| compound | space group | case | method | remark | electron effective mass [electron masses] |
|---|---|---|---|---|---|
| ordered In0.6Al0.4P | R3m, rhombohedral | -1% isotropic strain within the (11-20) plane | r²SCAN | - | 0.39 |
| Lu2SSe2 | Immm, orthorhombic | - | TASK | - | 0.42 |
| α-tetrathiafulvalene (C6H4S4) | P21/c, monoclinic | +1% isotropic strain within the (001) plane | r²SCAN+D3(BJ) | doubtful | 1.39 |
| tin titanium oxide (Sn2TiO4) | P42/mbc, tetragonal | uniaxial strain ∥ [110]: -1.5% | GGA-PBEsol | - | 1.28 |